DFT results

| compound | symmetry | system | functional | remark | result |
|---|---|---|---|---|---|
| GaAs | #216 | Si on Ga's site at the extrinsic stacking fault on (111), q = +1, with respect to the same defect in the bulk on the polar fault's low-energy side | HSE06 on r2SCAN geometries (VASP) | not checked against measurements; uncertain by about 0.005 eV from the potential step across the fault | segregation energy E<sub>seg</sub> (negative if favorable) in locally cubic stacking, 1.2 Å from the fault center on the anion-face side -0.014 eV; site energy ΔE in a hexagonal (h) stacking environment, 2.0 Å from the centre of the planar defect towards the cation-terminated face 0.004 eV |
| Ru | #225 | Pd on Ru's site at the intrinsic stacking fault on (111), bulk site taken as the zero of energy | r2SCAN (VASP) | not checked against measurements | site energy ΔE in a hexagonal (ABA) stacking environment, 1.1 Å from the central plane of the planar defect 0.441 eV; site energy at 3.2 Å from the fault center (cubic stacking) 0.089 eV; site energy at 5.4 Å from the fault center (cubic stacking) -0.050 eV; site energy at 9.8 Å from the fault center (cubic stacking) -0.016 eV |